Calculated properties

## orthorhombic TiSi2 (Fddd), randomly distributed Ta_Ti substitutional defects, 11.9 per 100 lattice sites, or 36% of the Ti sites
DFT-PBEsol results
atomic RMSD from ideal lattice sites: 0.03 Å
max. principal strain vs. ideal crystal of equal volume, any cell, ±2 % points: 0.2 %